trigonal MgZnO<sub>2</sub> (space group P3<sub>1</sub>21, No. 152) was studied in r2SCAN, where its clamped-ion permittivity ε<sub>∞</sub> computed with the r2SCAN functional equals 3.78.
Within r2SCAN, tetragonal CdZnSe<sub>2</sub> (space group P-4m2, No. 115) is found to have a clamped-ion permittivity ε<sub>∞</sub> computed with the r2SCAN functional of 7.33.
Within r2SCAN, sulvanite-type copper tantalum telluride is found to have a clamped-ion permittivity ε<sub>∞</sub> computed with the r2SCAN functional of 8.86.
orthorhombic HfSnO<sub>4</sub> (space group Cmmm, No. 65) was studied in r2SCAN, where its clamped-ion permittivity ε<sub>∞</sub> computed with the r2SCAN functional equals 4.18.